DFT (r2SCAN) run on AlIn3La3Ge2 [P-62m] finished: n(Ge 4p) per atom summed over filled states = 2.8, E_F-referenced center of mass of the occupied Ge 4p partial DOS = -2.46 eV